Computed values

monoclinic ZrO2 in P21/c, Nb on Zr's site next to Sr on Zr's site, charge -2, spin 1/2, about C1 symmetry, nucleus: Zr with 7 O at 2.06 to 2.27 Å, 3.41 Å from the atom with the most spin by DD-PBE0 on HSE06 geometries (remark: not checked against measurements) -> quadrupole interaction constant eQV_zz/h for zirconium-91 -23.3 MHz